First-principles data

According to TM, a neutral N interstitial in Ru5CoAl6 (P4/mmm) (24-atom cell, from the pure elements) (remark: doubtful: it includes the strain energy of another functional's geometry) has a defect formation enthalpy ΔHf of 0.5 eV. At the DFT-PBEsol level, MAX-phase Mo2GaC shows a density of electronic states g(E) within roughly 0.4 eV on either side of the Fermi level of 0.582 states/eV per atom. According to DFT-r2SCAN, a neutral vacant barium site (VBa) in BaZnIn (C2/m, #12) (supercell of 24 atoms) has an average nearest-neighbor outward relaxation at the defect site of -0.083 angstrom and a displacement d_max of the most displaced host atom of 0.414 angstrom. At the r²SCAN+SOC level, a Ti2Ga(001) slab (Cmcm, #63) (11.3 Å thick film) shows a work function of 4.3 eV. At the DFT-PBEsol level, the (110) surface of MgZrPtPd (F-43m) (9.2 Å film) (remark: doubtful) shows a density of electronic states g(E) within roughly 0.2 eV on either side of the Fermi level of 0.642 states/eV per atom. At the rev-vdW-DF2 level, a LiSnBr3(11-20) slab (R3c, #161) (10.8 Å thick film) (remark: doubtful: it includes the strain energy of another functional's geometry) shows a γ_surf of 0.3 J m⁻². According to DFT-HSE06, a neutral vacant fluorine site (VF) (site 1 of 2) in CsRb2BiF6 (R3, #146) (40-atom cell, μi = μi(pure element)) (remark: doubtful: it includes the strain energy of another functional's geometry) has a defect formation enthalpy ΔHf of 5.1 eV. At the DFT (LDA) level, a Zr6NO2(001) slab (Pnnm, #58) (19.4 Å thick film) (remark: doubtful: it includes the strain energy of another functional's geometry) shows a γ_surf of 2.2 J m⁻².